{"compound": "Si(100)-(2×1) passivated with one Cl per dimer atom (two per dimer)", "system": "etch step (*Si)2(*SiCl)Si• + IF5(g) → (*Si)2(*SiCl)SiF + IF4(g) (the dangling bond taking F from IF5), 1.18 nm² cell", "method": "HSE06-D3(BJ)//r2SCAN+rVV10 with a CCSD(T) cluster correction", "remark": "not checked against measurements", "pre-reaction adsorption energy, negative for a bound state [eV]": -0.26, "reaction energy ΔE = E(separated products) − E(separated reactants) [eV]": -1.63}